Cd-doped GaSe (10^16.1 cm⁻³) grown at 500 °C with an anion share of 1
functional: HSE06 defect energies in mass-action equilibrium
remark: an upper limit
log10 of the compensating charge per cm³: 12

Nb-doped WS2 (10^20.28 cm⁻³) grown at 900 °C with an anion share of 0
functional: VASP (PBEsol with hybrid band edges)
remark: an upper limit
log10 of the compensating charge per cm³: 12

Si with 35% Ge, doped with 10^20 cm⁻³ Ga, grown at 500 °C
functional: our DFT code (r²SCAN)
remark: an upper limit
log10 of the compensating charge per cm³: 12

ZnTe grown at 700 °C with anion share 0, incorporating 1% CdTe and 10^17.5 arsenic atoms per cm³
functional: our DFT code (r²SCAN)
remark: an upper limit
log10 of the compensating charge per cm³: 12

Ge:Ga ([Ga] = 10^19.4 cm⁻³) grown at 900 °C
functional: VASP (PBEsol with hybrid band edges)
remark: an upper limit
log10 of the compensating charge per cm³: 12

GaSb, doped with 10^19.26 cm⁻³ Zn, grown at 400 °C with anion share 0.55 and 10^−4 bar of hydrogen, annealed at 350 °C
functional: our DFT code (r²SCAN)
remark: an upper limit
log10 of the compensating charge per cm³: 12

Na-doped SnSe (10^18.6 cm⁻³) grown at 300 °C with an anion share of 1
functional: VASP (PBEsol with hybrid band edges)
remark: an upper limit
log10 of the compensating charge per cm³: 12

Ge, doped with 10^19.95 cm⁻³ Al, grown at 700 °C
functional: HSE (25% exact exchange in Si, 33% in Ge) defect energies in mass action
remark: an upper limit
log10 of the compensating charge per cm³: 12